GeSSeSn, 2D sheet by r2SCAN+rVV10 (remark: doubtful: it includes the strain energy of another functional's geometry) -> ΔE_mix vs. isostructural 2D SnGeSe2 and 2D SnGeS2 20.10 meV/atom